Formula & Symmetry & Case & Theory & Result \\
\hline
orthorhombic Ta2Ni3Ru3 & Pmmm & (001) facet & r²SCAN & surface formation energy 2.98 J/m² \\
orthorhombic Pb2IrO6 & Pbcn & - & r²SCAN & magnetization M 0.00 Bohr magnetons per atom \\
KLaSe4 & P4/nbm & - & r²SCAN & magnetization M 0.00 Bohr magnetons per atom \\
Cs7Fe4F15 & P21/c & - & r2SCAN+U & formation energy -2.81 eV atom⁻¹ \\
Cs2Pd2Cd & R-3m & - & r2SCAN+rVV10 & mass density 4.80 g/cm3; formation energy ΔEcp relative to the most competing phases 43 meV/atom; E_coh 2.54 eV atom⁻¹; N(EF) 0.35 per eV per atom \\
triclinic Sr16HgCo7Te8O48 & P-1 & - & r2SCAN+U & cell volume per atom 12.8 Å³/atom \\
tetragonal CaY4Zn5 & P4/mmm & - & r²SCAN & G-modulus 36 GPa; E 90 GPa \\
orthorhombic Hf3Zn11 & Cmmm & - & r²SCAN & bulk elastic modulus 110 GPa \\